First-principles data

Σ3 (112)[1-10] symmetric tilt CSL boundary in CsCl-type RuAl with Al substituted by Ti, A = 0.87 nm² per solute
functional: PBEsol
remark: not checked against measurements
segregation energy from a substitutional site in bulk RuAl (negative if bound) (most stable site): -0.13 eV